DFT results

Within DFT-r2SCAN, tetragonal Ga<sub>2</sub>SiSe(101) surface in I-42d, tetragonal (terminated by half a plane of Ga over Se, from the bulk band edges) is found to have an ionization potential (IP) of 4.98 eV. Within r²SCAN+U, rhombohedral NiBa<sub>2</sub>TeO<sub>6</sub>(01-12) surface in R-3m, rhombohedral (terminated by Ba over O, from the bulk band edges) is found to have an ionization potential (IP) of 4.66 eV.